First-principles data

HSEsol run on hexagonal Hf-Ru-Al compound Hf2RuAl3 in P63/mmc, under uniaxial strain of +3.6% in the [11-20] direction, other dimensions fixed finished: N(E) within ~0.4 eV of EF = 0.534 states/eV per atom, strain-induced change in total energy = 15.81 meV/atom, uniaxial normal stress (compression negative) = 8.402 GPa
r2SCAN meta-GGA run on La2Cu2ZnCd in P-3m1 finished: N(E) within ~0.4 eV of EF = 0.760 states/eV per atom
HSE06 hybrid DFT run on tetragonal vanadium gallium sulfide (V2GaS4) in I41/amd (remark: doubtful: the run may have ended in a false, metastable or unconverged electronic or spin state) finished: N(E) within ~0.4 eV of EF = 0.167 states/eV per atom
DFT-LDA run on orthorhombic calcium gallium phosphide (Ca5Ga2P4) in Cmce finished: N(E) within ~0.4 eV of EF = 0.176 states/eV per atom